First-principles data

At the r2SCAN+rVV10 level, a single P atom adsorbed on Ru(0001) shows a d$_{TS}$(ad–Ru), shortest, lowest-barrier hop of 2.24 angstrom, an adatom height at the transition state of the easiest hop, relative to the clean surface's outermost atom of 1.75 angstrom, an atoms-in-molecules (AIM) charge at the saddle point of the minimum-barrier hop of -0.17 e and a size of the adatom's Hirshfeld spin moment at the activated state of the easiest hop of 0.00 μ_B.